Calculated properties

Formula	Space group	Case	Method	Remark	Result
TiZr2Se3Te3	P3m1	on the lattice of HfZr2Se3Te3	TM	-	density of states within about 0.2 eV of the Fermi level 0.371 states/eV per atom
NbWPtCu	Pmm2	at 4 GPa	r2SCAN	-	density of states within about 0.2 eV of the Fermi level 0.636 states/eV per atom; mean Fermi velocity 4.164 10⁵ m/s
A15 IrTi3	Pm-3n	+2% uniaxial strain along [001], other dimensions held	PBEsol	-	density of states within about 0.2 eV of the Fermi level 1.358 states/eV per atom; energy relative to the unstrained cell 3.775 meV/atom; uniaxial stress, positive in tension 3.915 GPa
Ba2AgCd4Al3	P-4m2	-	rev-vdW-DF2	-	density of states within about 0.2 eV of the Fermi level 0.509 states/eV per atom
tetragonal CsO2	-	+2.4% biaxial strain in the (001) plane	r2SCAN	doubtful: the average over energy may be far from the value at the Fermi level itself, and can even change the other way	density of states within about 0.2 eV of the Fermi level 2.340 states/eV per atom
PdNiZr4Ge2Si2	Cm	-	r2SCAN	-	density of states within about 0.2 eV of the Fermi level 0.457 states/eV per atom
Cu7Ir	P4/mmm	+1.8% shear strain between [100] and [001]	PBEsol	-	density of states within about 0.2 eV of the Fermi level 0.474 states/eV per atom; energy relative to the unstrained cell 1.200 meV/atom; shear stress 1.810 GPa
Ga4SrGe3	P4/mmm	-	PBEsol+D3(BJ)	-	density of states within about 0.2 eV of the Fermi level 0.451 states/eV per atom
AlCu2Ca	R-3m	-	r2SCAN+D4	-	density of states within about 0.2 eV of the Fermi level 0.406 states/eV per atom; mean Fermi velocity 7.785 10⁵ m/s
Ni7Mn	Cmmm	on the lattice of MnPd7	PBEsol	-	density of states within about 0.2 eV of the Fermi level 1.694 states/eV per atom; spin polarisation near the Fermi level -76.99 %; largest spin moment on one atom 3.810 μB; magnetocrystalline anisotropy (positive for an easy axis) -0.063 meV/atom; magnetocrystalline anisotropy per volume (positive for an easy axis) -0.702 MJ/m³; orbital moment of the most magnetic element 0.014 μB
Pd2Si	P-62m	+1% biaxial strain in the (10-10) plane	HISS	-	density of states within about 0.2 eV of the Fermi level 0.155 states/eV per atom; energy relative to the unstrained cell 1.409 meV/atom; mean in-plane stress, positive in tension 1.603 GPa
V5Ru4Co	P4/mmm	-2.25% biaxial strain in the (001) plane	PBEsol	-	density of states within about 0.2 eV of the Fermi level 1.428 states/eV per atom; spin polarisation near the Fermi level 5.72 %; largest spin moment on one atom 1.259 μB; energy relative to the unstrained cell 11.13 meV/atom; mean in-plane stress, positive in tension -4.677 GPa
ZrIrCo4	F-43m	+1.5% uniaxial strain along [001]	r2SCAN	-	density of states within about 0.2 eV of the Fermi level 0.839 states/eV per atom; spin polarisation near the Fermi level -44.89 %; largest spin moment on one atom 1.873 μB; orbital moment of the most magnetic element 0.069 μB; energy relative to the unstrained cell 1.986 meV/atom; uniaxial stress, positive in tension 3.032 GPa
Zr2GeC MAX phase	P6_3/mmc	-	mTASK	-	density of states within about 0.2 eV of the Fermi level 0.334 states/eV per atom
TiGaInScO6	R3	on the lattice of ScInGaCrO6	r2SCAN	doubtful	density of states within about 0.2 eV of the Fermi level 0.156 states/eV per atom
AgNiTi4	P4/mmm	-2% biaxial strain in the (110) plane	LDA	-	density of states within about 0.2 eV of the Fermi level 0.664 states/eV per atom
AgNiRhRu	Cmm2	-	BLYP	-	density of states within about 0.2 eV of the Fermi level 1.444 states/eV per atom; mean Fermi velocity 2.616 10⁵ m/s
Hf3Rh2PdAl3	P-62m	-3% biaxial strain in the (0001) plane	LAK	-	density of states within about 0.2 eV of the Fermi level 0.454 states/eV per atom
MoV2C2	Cmc2_1	-	MS-B86bl	-	density of states within about 0.2 eV of the Fermi level 0.547 states/eV per atom
CuNi2	P-3m1	+0.75% biaxial strain in the (0001) plane	LDA (VWN)	-	density of states within about 0.2 eV of the Fermi level 1.394 states/eV per atom; mean Fermi velocity 2.399 10⁵ m/s; spin polarisation near the Fermi level -66.55 %; largest spin moment on one atom 0.448 μB
Cd2PtY3	P-3m1	-	r2SCAN	-	density of states within about 0.2 eV of the Fermi level 0.568 states/eV per atom
InAu5	P4/mmm	-	HSE06	-	density of states within about 0.2 eV of the Fermi level 0.246 states/eV per atom; energy relative to the R32 structure 49.20 meV/atom
PtCo4Ti	F-43m	-	mBEEF	doubtful	density of states within about 0.2 eV of the Fermi level 1.049 states/eV per atom; spin polarisation near the Fermi level -62.28 %; largest spin moment on one atom 1.765 μB
SnGa3Zn4Sr2	P-4m2	-	LDA	-	density of states within about 0.2 eV of the Fermi level 0.359 states/eV per atom
Sc2LaSi4	Immm	-	rSCAN	-	density of states within about 0.2 eV of the Fermi level 0.418 states/eV per atom
ZnAu5	P-62m	-	HSE06	-	density of states within about 0.2 eV of the Fermi level 0.226 states/eV per atom
CeAuGe	P63mc	-2.4% biaxial strain in the (11-20) plane, other dimensions held	PBEsol	doubtful: the average over energy may be far from the value at the Fermi level itself, and can even change the other way	density of states within about 0.2 eV of the Fermi level 2.603 states/eV per atom
WC	P4/nmm	-	SCAN	-	density of states within about 0.2 eV of the Fermi level 0.449 states/eV per atom; mean Fermi velocity 7.416 10⁵ m/s
Cd4PdCa5	P4/mmm	-	HISS	doubtful: the k-mesh, or the interpolation on it, may be too coarse	density of states within about 0.2 eV of the Fermi level 0.546 states/eV per atom
A15 PdV3	-	+1.2% shear strain between [110] and [001]	vdW-DF2	-	density of states within about 0.2 eV of the Fermi level 1.644 states/eV per atom
BaZnSi	P63/mmc	+1.2% biaxial strain in the (10-10) plane	MVS	-	density of states within about 0.2 eV of the Fermi level 0.201 states/eV per atom
Mo4NbAl3	P4/mmm	-1% biaxial strain in the (100) plane	mTASK	-	density of states within about 0.2 eV of the Fermi level 0.503 states/eV per atom